Calculated properties

rock-salt YN [Fm-3m], (210) surface, ending in YN over YN, from the bulk band edges by DFT (r2SCAN) => electron affinity 2.77 eV
SmSF(100) surface [P4/nmm, tetragonal], top layer SmSF, then SmSF, from the bulk band edges by DFT (r2SCAN) (remark: 4f levels left out) => electron affinity 4.09 eV
Sc2Zr2O7(001) surface [C2/m, monoclinic], top layer a half-occupied layer of Sc, then 2 O, from the bulk band edges by hybrid DFT (HSE06) => electron affinity 1.45 eV
cesium copper tribromide (CsCuBr3) [C222_1, orthorhombic], (011) slab, top layer a half-occupied layer of Br, then CuBr, from the bulk band edges by hybrid DFT (HSE06) => electron affinity 5.23 eV
MgNb3O8(40-1) surface [Cm, monoclinic], top layer 0.5 O (out of 2 O), then O, from the bulk band edges by DFT (r2SCAN) => electron affinity 4.17 eV
AgCuHgGeS4(001) surface [I-4, tetragonal], top layer a half-occupied layer of AgCu, then 2 S, from the bulk band edges by hybrid DFT (HSE06) => electron affinity 4.40 eV
strontium pyroborate (Sr2B2O5) [P2_1/c, monoclinic], (001) slab, top layer O, then O and B, from the bulk band edges by DFT (r2SCAN) => electron affinity 0.98 eV
BaHf(PO4)2 [C2/m], (11-2) surface, ending in O over O, O and PO, from the bulk band edges by hybrid DFT (HSE06) => electron affinity 1.91 eV
indium niobate (InNbO4) [P2/c, monoclinic], (001) slab, top layer O, then O and InNb, from the bulk band edges by DFT (r2SCAN) => electron affinity 3.61 eV
KY2CuS4 [Cmcm], (001) surface, ending in half a plane of KCuS over S, from the bulk band edges by DFT (r2SCAN) => electron affinity 3.44 eV
barium uranate (BaUO4) [Pbcm, orthorhombic], (102) slab, top layer O, then O and 2 O, from the bulk band edges by DFT (r2SCAN) => electron affinity 3.85 eV
In2CrTiF8 [P-1], (-111) surface, ending in F over F and F, from the bulk band edges by hybrid DFT (HSE06) => electron affinity 3.00 eV
RbUO3Cl(101) surface [P2_1/m, monoclinic], top layer Cl (out of UCl), then O, U (out of UCl) and O, from the bulk band edges by hybrid DFT (HSE06) => electron affinity 4.64 eV
rubidium tetrathiomolybdate (Rb2MoS4) [Pnma, orthorhombic], (100) slab, top layer RbS2, then S, a half-occupied layer of Mo and Rb, from the bulk band edges by r²SCAN+rVV10 => electron affinity 4.13 eV
BaZn2O3 [Immm], (001) surface, ending in BaO over Zn, from the bulk band edges by DFT (r2SCAN) => electron affinity 0.85 eV
Ca5Sb2As2(110) surface [Cmce, orthorhombic], top layer a half-occupied layer of Ca, then Ca and Sb, from the bulk band edges by hybrid DFT (HSE06) => electron affinity 2.85 eV
CuRhSnS4(011) surface [Imma, orthorhombic], top layer Cu, then 4 S, from the bulk band edges by DFT (r2SCAN) => electron affinity 5.44 eV
Cs2(UO2)2(SO4)3 [P-421m], (001) surface, ending in half a plane of Cs over Cs, from the bulk band edges by DFT (r2SCAN) => electron affinity 3.70 eV
celestine (strontium sulfate), (210) slab, top layer O, then O and SrSO2, from the bulk band edges by hybrid DFT (HSE06) => electron affinity 0.90 eV
Mg3VO4(010) surface [Cmmm, orthorhombic], top layer MgVO2, then Mg2O2, from the bulk band edges by r²SCAN+U => electron affinity -0.24 eV
diantimony pentoxide (Sb2O5) [C2/c, monoclinic], (20-1) slab, top layer O (out of 3 O), then a half-occupied layer of Sb, O, 2 O (out of 3 O) and O, from the bulk band edges by DFT (r2SCAN) (remark: The electron affinity lies outside the usual range, so it may be wrong) => electron affinity 9.12 eV
Ca4MnF10(10-11) surface [R-3m, rhombohedral], top layer F, then F, Ca, F, Ca, F, F and Mn, from the bulk band edges by r²SCAN+U => electron affinity 2.21 eV
Cu2InGaTe4(110) surface [I-4, tetragonal], top layer CuInTe2, then Te, from the bulk band edges by r²SCAN+rVV10 => electron affinity 4.13 eV
matlockite-type lanthanum oxychloride(103) surface, top layer Cl, then LaO, from the bulk band edges by DFT (r2SCAN) => electron affinity 1.85 eV
CsSbSe2 [P21/c], (110) surface, ending in CsSe over SbSe, from the bulk band edges by r²SCAN+rVV10 => electron affinity 2.77 eV
monoclinic praseodymium aluminum borate(001) surface, top layer O, then O and Al, from the bulk band edges by hybrid DFT (HSE06) (remark: 4f levels left out) => electron affinity 1.84 eV
DySI(013) surface [Pmmn, orthorhombic], top layer I, then S and Dy, from the bulk band edges by hybrid DFT (HSE06) (remark: 4f levels left out) => electron affinity 3.57 eV
NiNb2O6 [Pbcn], (110) surface, ending in O over O and NiNb, from the bulk band edges by r²SCAN+U => electron affinity 3.76 eV
USb2O6 [C2/m], (001) surface, ending in O over Sb, from the bulk band edges by hybrid DFT (HSE06) => electron affinity 3.53 eV
HgAs2(0001) surface [P-3m1, trigonal], top layer a half-occupied layer of Hg, then As, from the bulk band edges by hybrid DFT (HSE06) => electron affinity 4.35 eV
Ba4Zr3TiO12(100) surface [P4/mmm, tetragonal], top layer Ba4O4, then Zr3TiO8, from the bulk band edges by hybrid DFT (HSE06) => electron affinity 1.02 eV
Cs6K3AlSb4(0001) surface [P6_3/mmc, hexagonal], top layer a half-occupied layer of Cs, then K3AlSb3, from the bulk band edges by r²SCAN+rVV10 => electron affinity 1.03 eV